WC gives 2H-SiC (P63mc) (started as wurtzite) an energy relative to the P3m1 structure of 3.35 meV/atom.